Simulation summary

At the HSE06 level, a (112̄0) slab of WNb₂ZrN₄ [P3m1] (4.5 Å thin film) shows a work function of 3.9 eV.
At the r2SCAN level, Zn_Al (site 1 of 2) in Al₃Ba₂ [P1̄] (sublattice concentration 1/18) shows an a-axis lattice constant of 6.907 Å, a b of 6.909 Å, a lattice constant c of 7.742 Å, an average distance from the dopant site to its 4 nearest neighbors of 2.729 Å and a change in cell volume per atom of -0.656 %.
At the PBEsol level, a (100) slab of Tl₂HSBr [P2₁/m] (12.0 Å thin film) shows a calculated E_g^dir of 2.061 eV.
At the SCAN+rVV10 level, Au_Pt in InPtV₆ [Pm3̄] (sublattice concentration 1/4) (remark: doubtful: it includes the strain energy of another functional's geometry) shows a substitution energy E_sub of 1.6 eV.
At the r2SCAN level, η-Fe₅Si₃ shows an electronic density of states near the Fermi level (within about 0.4 eV) of 0.696 states/eV per atom, a DOS spin polarization near E_F of -60.68 % and a highest spin magnetic moment among all atomic sites of 2.307 Bohr magnetons. Experimentally, it has an ordered moment of 1.05 μB (Mn5Si3 type, for Fe, one of two inequivalent Fe sites).
According to PBEsol, InCd₂NaS₄ [Cm] has an a-axis lattice constant of 15.18 Å, a b of 4.118 Å, a lattice constant c of 7.349 Å, a mass density of 3.995 g/cm3, a mean nearest-neighbour distance of 2.488 Å and an angle between the a and c axes of the conventional cell of 117.4 °.
At the r2SCAN level, the (100) surface of CaCu2GeSe4 [I-42m] (15.2 Å film) shows a calculated E_g^dir of 1.127 eV.
At the r2SCAN+rVV10 level, Co₃FeMg₂ [R3̄m] shows an electronic density of states near the Fermi level (within about 0.4 eV) of 0.636 states/eV per atom, a DOS spin polarization near E_F of -50.24 % and a highest spin magnetic moment among all atomic sites of 2.817 Bohr magnetons.
According to MACE-MPA-0 (machine-learned potential), Al_Si (next to 1 Ge and 3 Si) in Si₂GeSn [P2/m] (sublattice concentration 1/16) has a substitution energy E_sub of 0.0 eV.
At the r2SCAN level, Cu₂NiFe [P4mm] shows an a-axis lattice constant of 2.524 Å, a lattice constant c of 7.139 Å, a mass density of 8.821 g/cm3, a mean nearest-neighbour distance of 2.496 Å and a minimum interatomic distance of 2.478 Å.
At the r2SCAN level, Ni3Ti-type Pt₃Zr shows an a-axis lattice constant of 5.688 Å, a lattice constant c of 9.296 Å, a mass density of 17.25 g/cm3, a mean nearest-neighbour distance of 2.818 Å and a minimum interatomic distance of 2.784 Å. As measured, it has a = 5.645, c = 9.235 Å (DO24).
At the PET-OMat-S (machine-learned potential) level, Ga₄Co₃ [R3̄m] shows a polycrystalline shear modulus in the Voigt-Reuss-Hill approximation of 68.09 GPa, a Hill-averaged Young's modulus of 175.9 GPa, a C11 of 242.7 GPa, a C12 of 102.8 GPa, a C13 of 83.37 GPa and a C33 of 242.2 GPa.
At the r2SCAN+D3(BJ) level, neutral v_C (next to 2 C) in C₃Se₂Cl₄ [P2₁/m] (calculated in a cell of 36 atoms) (remark: doubtful) shows a total spin moment per cell of 0.000 Bohr magnetons.
At the PBEsol level, SnAg₃La₄ [I4/mmm] shows an atomic volume of 27 Å³ per atom.
At the r2SCAN level, Ir₄Ta₃ZrSi₄ [Pm] shows an a-axis lattice constant of 6.437 Å, a b of 3.823 Å and a lattice constant c of 7.304 Å.
According to HSE06, Sn_Al in Al₄CuPd₂ [P4/mmm] (sublattice concentration 1/16) has an electronic density of states near the Fermi level (within about 0.4 eV) of 0.245 states/eV per atom.
According to HISS+SOC, a (100) slab of InCuTe₂ [Pmn2₁] (6.6 Å thin film) has a calculated band gap of 1.3 eV. In experiments on bulk InCuTe2 (I-42d), the band gap is 0.96 eV.
According to r2SCAN, a neutral Ge vacancy in Sc4GeSe3 [I4/mmm] (32-atom cell, from the pure elements) has a formation energy E_f of 3.0 eV.
According to HSE06, Ag_Zn in Zn₂Sr [P6/mmm] (sublattice concentration 1/24) has a substitution energy E_sub of -0.1 eV.
According to HSE06, LiAgIn4Se6I2 [P1] (remark: doubtful: it includes the strain energy of another functional's geometry) has a mixing energy relative to AgIn₂Se₃I and LiIn₂Se₃I in the Cm structure of -0.617 meV atom⁻¹.
According to HSE06, neutral Co_Fe in CoFeZr₄ [I422] (calculated in a cell of 24 atoms) has an electronic density of states near the Fermi level (within about 0.4 eV) of 0.681 states/eV per atom.
According to r2SCAN-L, a neutral Rh vacancy (5-fold site) in YRh2As2 [P4/nmm] (30-atom cell, from the pure elements) (remark: doubtful: it includes the strain energy of another functional's geometry) has a formation energy E_f of 0.7 eV.
At the PBEsol level, AgSr₄ [Pm3̄m] shows an electronic density of states near the Fermi level (within about 0.4 eV) of 1.004 states/eV per atom.
At the r2SCAN level, the (10-10) surface of CaAg2Ga [R-3m] (6.5 Å film) shows a calculated band gap of 0.0 eV.
At the HSEsol+SOC level, a (110) slab of IrRuO₄ [I4₁md] (11.2 Å thin film) shows a calculated band gap of 0.0 eV.
At the r2SCAN+SOC level, Ru [R-3m] shows an electronic density of states near the Fermi level (within about 0.2 eV) of 0.835 states/eV per atom and a mean carrier speed at the Fermi energy of 5.543 10⁵ m/s.
At the rev-vdW-DF2 level, Nb₂Ta₆Ti [P3̄m1] shows an electronic density of states near the Fermi level (within about 0.2 eV) of 1.395 states/eV per atom.
At the PBEsol+DMFT level, a (100) slab of FeIrCaGe₂ [I4̄m2] (8.1 Å thin film) shows a largest long-lived d-shell local moment in the paramagnetic state of 2.008 Bohr magnetons and a largest equal-time local magnetic moment of any d shell of 2.351 Bohr magnetons.
According to r2SCAN, MgYbGe [Pnma] has an a-axis lattice constant of 7.301 Å, a b of 4.365 Å and a lattice constant c of 8.395 Å.
According to r2SCAN, Zn₈SeTe₇ [Cm] has an a-axis lattice constant of 14.07 Å, a b of 8.547 Å and a lattice constant c of 10.21 Å.
At the r2SCAN+D3(BJ) level, a sheet of In5GaSe3S3 [Cm] (1 layer) shows a m_e* of 0.24 m_0.
According to r2SCAN, a (101̄1) slab of PbLi₂Na₂Sb₂ [R3̄m] (8.4 Å thin film) has a calculated E_g^dir of 0.742 eV.